Computed values

r²SCAN gives Rh2IrZn9 (space group P-1) a ⟨V_Bader⟩(Rh) of 17.2 Å³, a ⟨V_Bader⟩(Ir) of 20.2 Å³ and a ⟨V_Bader⟩(Zn) of 12.2 Å³.

r²SCAN gives Th6TcPb2 (space group #189) a ⟨V_Bader⟩(Th) of 29.1 Å³, a ⟨V_Bader⟩(Tc) of 25.8 Å³ and a ⟨V_Bader⟩(Pb) of 34.0 Å³.

r2SCAN+rVV10 gives In4I4Br (space group #12) a ⟨V_Bader⟩(In) of 28.3 Å³, a ⟨V_Bader⟩(I) of 48.8 Å³ and a ⟨V_Bader⟩(Br) of 36.5 Å³.

r²SCAN gives CeMgSn (space group #62) a ⟨V_Bader⟩(Ce) of 26.4 Å³, a ⟨V_Bader⟩(Mg) of 8.9 Å³ and a ⟨V_Bader⟩(Sn) of 47.8 Å³.